Computed values

- copper niobium oxide Cu$_3$Nb$_2$O$_8$ (space group No. 2), substitutional Ge on the Nb site (GeNb), 1 in 4: HSE06 (remark: not the ground state; doubtful: it includes the strain energy of another functional's geometry) energy of substitution 6.33 eV
- La$_2$Ir$_3$PdAl$_4$ intermetallic (space group No. 115): rev-vdW-DF2 electronic density of states near the Fermi level (within about 0.4 eV) 0.640 states/eV per atom
- Ta$_6$Al$_7$ intermetallic (space group No. 166): HSE06 (remark: doubtful: it includes the strain energy of another functional's geometry) formation energy from the elements -0.31 eV per atom
- Hf$_3$S$_2$SeTe$_3$ (space group No. 157), nanosheet, 2 layers: optB88-vdW (remark: doubtful) conduction band minimum below the vacuum level 4.81 eV
- ordered Hf$_{0.6}$Zr$_{0.4}$SSe (space group No. 8), nanosheet, 2 layers: HSE06+D3(BJ) conduction band minimum below the vacuum level 4.98 eV
- Co$_3$Se$_4$O$_{10}$Cl$_2$ (space group No. 12): MVS maximum local spin moment 2.733 Bohr magnetons
- potassium calcium bromide K$_2$CaBr$_4$ (space group No. 12), (100) face, 12.2 Å film: N12-SX calculated direct band gap 5.376 eV
- vanadium tungsten boride V$_2$WB$_6$ (space group No. 191), neutral vanadium-site vacancy (v$_{\mathrm{V}}$), 27-atom cell: r2SCAN electronic density of states near the Fermi level (within about 0.4 eV) 0.337 states/eV per atom
- scandium silicide Sc$_5$Si$_3$ (space group No. 193), substitutional Mg on the Sc site (MgSc) (15-fold site), 1 in 20: PBEsol energy of substitution 1.07 eV
- YRu$_4$Sn$_6$ intermetallic (space group No. 121), (001) face, 9.8 Å film: MACE-MPA-0 (machine-learned potential) surface formation energy 1.13 J/m2
- W$_2$Ga$_2$Al$_7$ intermetallic (space group No. 12): PBEsol mean atomic volume 15.9 Å^3/atom
- beta-B$_3$Si, substitutional Be on the B site (BeB) (site 1 of 4), 1 in 48: r2SCAN a-axis length 8.322 Å, b-axis lattice constant 12.59 Å, cell length c 6.247 Å, average nearest-neighbor distance at the 6-coordinate dopant site 1.948 Å, relative change in mean atomic volume 0.425 %
- silver tin titanium sulfide Ag$_2$SnTiS$_4$ (space group No. 31): r2SCAN mean atomic volume 23.9 Å^3/atom
- cubic AlP, substitutional Mo on the Al site (MoAl), 1 in 27: PBEsol+DMFT maximum long-time d-shell magnetic moment in the paramagnetic phase 1.835 Bohr magnetons, max. instantaneous d moment 2.362 Bohr magnetons
- SrCa2Te3 (space group Immm), (001) surface, 13.6 Å film: LDA surface formation energy 0.79 J/m2
- lanthanum ruthenium platinum phosphide La$_2$RuPt$_3$P$_4$ (space group No. 115), neutral interstitial P (P$_{\mathrm{i}}$), 30-atom cell: r2SCAN electronic density of states near the Fermi level (within about 0.4 eV) 0.341 states/eV per atom
- FePTe (space group P21/c), neutral Te vacancy, 36-atom cell: r2SCAN avg. 1NN radial relaxation around the defect (+ outward, − inward) 0.124 Å, maximum change in position of a host atom 0.254 Å
- ordered Ga$_{0.8}$Al$_{0.2}$P$_{0.6}$Sb$_{0.4}$ (space group No. 8), substitutional Pb on the Ga site (PbGa) (site 2 of 4), 1 in 12: HSE06 (remark: doubtful: it includes the strain energy of another functional's geometry) energy of substitution 2.10 eV
- calcium palladium indium germanide Ca$_3$PdIn$_3$Ge$_2$ (space group No. 189): HSE06 electronic density of states near the Fermi level (within about 0.2 eV) 0.203 states/eV per atom
- rubidium lithium tungsten oxide RbLiWO$_4$ (space group No. 82), neutral O-site vacancy (VO), 28-atom cell, from the pure elements: r2SCAN+rVV10 ΔE$_f$ 5.23 eV
- zirconium iron osmium boride ZrFe$_2$OsB$_2$ (space group No. 65): MACE-MPA-0 (machine-learned potential) formation energy from the elements -0.45 eV per atom
- MgTiRh$_4$Zn$_2$ intermetallic (space group No. 123), substitutional Al on the Zn site (AlZn) (site 1 of 2), 1 in 8: PBEsol electronic density of states near the Fermi level (within about 0.4 eV) 0.378 states/eV per atom
- tin arsenide SnAs, thin film exposing the (110) face, about 12 Å thick, with Al for the outermost Sn: WC (remark: doubtful) electronic density of states near the Fermi level (within about 0.2 eV) 0.408 states/eV per atom
- Ta$_6$CrRu intermetallic (space group No. 139): HSE06 calculated VBM–CBM gap 0.00 eV
- tin mercury sulfide SnHgS$_2$ (space group No. 164): GLLB-SC electron effective mass 0.38 m₀
- YLu3Ni16Cd4 (space group P-43m): PBEsol formation energy from the elements -0.37 eV per atom
- PbBrI (110) (space group No. 62), 10.0 Å film: PBEsol ionization energy 5.95 eV
- Ti$_4$RuPd intermetallic (space group No. 123): MACE-MPA-0 (machine-learned potential) bulk elastic modulus 168 GPa
- samarium thallium selenide SmTlSe$_2$ (space group No. 166): r2SCAN electronic density of states near the Fermi level (within about 0.4 eV) 0.892 states/eV per atom, spin polarization ratio near the Fermi energy 75.03 %, maximum local spin moment 5.322 Bohr magnetons
- AgCu$_8$ intermetallic (space group No. 148), (10$\bar{1}$1) face, 7.6 Å film: r2SCAN work function Φ 4.37 eV
- C15 Laves phase TaV$_2$, substitutional Hf on the vanadium site (Hf$_{\mathrm{V}}$), 1 in 16: PBEsol electronic density of states near the Fermi level (within about 0.4 eV) 1.214 states/eV per atom
- hexagonal HoH$_3$O$_3$ (0001), 3.5 Å film: PBEsol slab thickness between the outermost nuclei 3.999 Å, shortest interatomic contact 0.967 Å